{"formula": "HfZrV2N4", "sg": "P4/mmm", "xc": "HSEsol", "largest local magnetic moment (spin contribution) [μB]": 1.606}
{"formula": "tetragonal TiAgCuW", "sg": "No. 99", "xc": "PBEsol", "remark": "doubtful", "largest local magnetic moment (spin contribution) [μB]": 0.133}
{"formula": "cubic titanium difluoride", "sg": "No. 225", "xc": "PBEsol", "largest local magnetic moment (spin contribution) [μB]": 1.422}
{"formula": "hexagonal CsVBr3", "sg": "No. 194", "xc": "PBEsol", "largest local magnetic moment (spin contribution) [μB]": 2.586, "experimental value": "ordered moment = 1.8 μB (CsNiCl3 type, for V, extrapolated to 0 K, neutron diffraction)"}